First-principles data

PBEsol gives NbTaAl₂S₈ (space group C2, monoclinic) (+3% biaxial strain parallel to (001), zero out-of-plane strain) (remark: doubtful) a hole mass (harmonic mean over directions) of 1.220 m_e. PBEsol predicts that GeSiO4 (space group Fmmm) (at 4 GPa) (remark: doubtful) has a hole mass (harmonic mean over directions) of 1.695 m_e.